DFT results

(11-20)-oriented AuNSr2 surface (No. 166), t_film = 7.6 Å
functional: rev-vdW-DF2
theoretical lowest direct band-gap energy E_dir: 0.275 eV